DFT-r2SCAN gives tetragonal (P42/nmc) Hf0.25Zr0.75O2 with Y on 12.5% of the cation sites and compensating vacancies on 3.12% of the O sites (stress-free, one quasi-random Zr21Hf7Y4O62 cell) (remark: the same calculation in r2SCAN+rVV10 missed its lab check; the tetragonal cell is distorted, and is tetragonal only on average) an average low-frequency dielectric constant at constant strain of 34.8, a lowest principal static dielectric constant at constant strain of 28.1, an intermediate principal value of the clamped static dielectric tensor of 35.2 and a maximum principal value of the clamped static dielectric tensor (constant strain) of 41.1.

DFT (LDA) predicts that charge-compensated W-doped polar orthorhombic Hf₀.₅Zr₀.₅O₂ (Pca2_1) with W on 6.25% and vacancies on 3.12% of the cation sites (no applied stress, one SQS realization with cell contents Zr₁₅Hf₁₄W₂O₆₄) has an average low-frequency dielectric constant at constant strain of 23.3, a static dielectric tensor component ε_11 at fixed strain, with 1 along the long axis a of 21.4, a static dielectric constant along b at fixed strain of 24.8 and an ε_c at fixed strain (static, polar axis) of 23.6.

r2SCAN+rVV10 gives m-HfO₂ (space group P21/c) with substitutional Y at 12.5% and Ce at 6.25% of cation sites plus charge-compensating vacancies at 3.12% of O sites (no applied stress, one SQS realization with cell contents Hf₂₆Y₄Ce₂O₆₂) an average low-frequency dielectric constant at constant strain of 18.1, a lowest principal static dielectric constant at constant strain of 16.3, an intermediate principal value of the clamped static dielectric tensor of 18.0 and a maximum principal value of the clamped static dielectric tensor (constant strain) of 20.0.

DFT-PBEsol gives a coherent rutile TiO₂/GeO₂ multilayer with periodic (100) stacking (1 and 1 cation planes in turn, stress-free, space group Cmmm, the ideal rutile cell's axes, single domain at 0 K and fixed strain) (remark: the same calculation in r2SCAN+rVV10 missed its lab check; undoped rutile TiO2 comes out much too soft) an isotropic average of the static dielectric tensor of 81.3, an out-of-plane static dielectric constant of 32.4, a static dielectric constant ε_0 in the a direction of 32.4, an ε_b(0) of 32.4 and a zero-frequency relative permittivity for E ∥ c of 179.

r2SCAN+rVV10 predicts that Pca2₁ Hf₀.₅Zr₀.₅O₂ with 6.25% Si on the cation sites ((111) film, 0% epitaxial strain, one Hf₁₅Zr₁₅Si₂O₆₄ SQS supercell) (remark: not checked against measurements) has an average low-frequency dielectric constant at constant strain of 24.7, a low-frequency dielectric constant along the growth direction at constant strain of 25.2, an average high-frequency dielectric constant ε_∞ of 4.77, a static dielectric tensor component ε_11 at fixed strain, with 1 along the long axis a of 18.8, a static dielectric constant along b at fixed strain of 27.1 and an ε_c at fixed strain (static, polar axis) of 28.2.

DFT-PBEsol gives polar orthorhombic (Pca21) Hf0.5Zr0.5O2 with Gd on 12.5% of the cation sites and compensating vacancies on 3.12% of the O sites ((111) film at -2% biaxial strain, one quasi-random Hf14Zr14Gd4O62 cell) (remark: not checked against measurements) an average low-frequency dielectric constant at constant strain of 24.1, a low-frequency dielectric constant along the growth direction at constant strain of 25.2, an average high-frequency dielectric constant ε_∞ of 5.18, a static dielectric tensor component ε_11 at fixed strain, with 1 along the long axis a of 21.1, a static dielectric constant along b at fixed strain of 24.9 and an ε_c at fixed strain (static, polar axis) of 26.2.

DFT-PBEsol predicts that Ga+Nb co-substituted ZrO₂ with the tetragonal P42/nmc structure (cation-site fractions: 6.25% Ga, 6.25% Nb) (no applied stress, one SQS realization with cell contents Zr₂₈Ga₂Nb₂O₆₄) (remark: the same calculation in r2SCAN+rVV10 missed its lab check; the cell is held, and may deform if free) has an average low-frequency dielectric constant at constant strain of 63.8, a lowest principal static dielectric constant at constant strain of 19.2, an intermediate principal value of the clamped static dielectric tensor of 77.6 and a maximum principal value of the clamped static dielectric tensor (constant strain) of 94.7.

DFT (LDA) predicts that Cd-doped tetragonal (P42/nmc) Hf₀.₅Zr₀.₅O₂ with Cd on 3.12% of cation sites and compensating vacancies on 1.56% of O sites (no applied stress, one SQS realization with cell contents Zr₁₆Hf₁₅CdO₆₃) (remark: the same calculation in r2SCAN+rVV10 missed its lab check) has an average low-frequency dielectric constant at constant strain of 45.2, a lowest principal static dielectric constant at constant strain of 20.4, an intermediate principal value of the clamped static dielectric tensor of 53.6 and a maximum principal value of the clamped static dielectric tensor (constant strain) of 61.5.

DFT-r2SCAN gives manganese-doped Hf₀.₅Zr₀.₅O₂, monoclinic P21/c polymorph, 3.12% cation-site substitution, 1.56% of O sites vacant as compensation (no applied stress, one SQS realization with cell contents Zr₁₆Hf₁₅MnO₆₃) an average low-frequency dielectric constant at constant strain of 18.7, a lowest principal static dielectric constant at constant strain of 15.7, an intermediate principal value of the clamped static dielectric tensor of 19.5 and a maximum principal value of the clamped static dielectric tensor (constant strain) of 20.9.

r2SCAN+rVV10 predicts that polar orthorhombic HfO₂ (space group Pca2₁) ((111) layer biaxially strained by +2%) (remark: not checked against measurements) has an average low-frequency dielectric constant at constant strain of 23.1, a low-frequency dielectric constant along the growth direction at constant strain of 21.5, an average high-frequency dielectric constant ε_∞ of 4.72, a static dielectric tensor component ε_11 at fixed strain, with 1 along the long axis a of 19.9, a static dielectric constant along b at fixed strain of 25.4 and an ε_c at fixed strain (static, polar axis) of 24.1.

r2SCAN+rVV10 with PBEsol's Born charges and ε∞ predicts that perovskite SrTiO₃ with 2 Na substituting for Sr and 1 O vacancy per 4 formula units (lowest-energy configuration found, relaxed at zero stress, space group Cm, pseudocubic axes a ≤ b ≤ c, single domain, clamped, 0 K) (remark: this method missed its lab check; omits the quantum motion that keeps real SrTiO3 non-polar) has an isotropic average of the static dielectric tensor of 27.4, a static dielectric constant ε_0 in the a direction of 42.7, an ε_b(0) of 20.2 and a zero-frequency relative permittivity for E ∥ c of 19.3.

r2SCAN+rVV10 with PBEsol's Born charges and ε∞ predicts that the anatase phase of TiO₂ (single-domain C2/m phase at 0 K, (101) thin film with -1% in-plane biaxial strain, axes as in undistorted anatase, strain held fixed) (remark: this method missed its lab check) has an isotropic average of the static dielectric tensor of 45.5, a static relative permittivity along the film normal of 58.7, a static dielectric constant ε_0 in the a direction of 61.0, an ε_b(0) of 48.6 and a zero-frequency relative permittivity for E ∥ c of 26.9.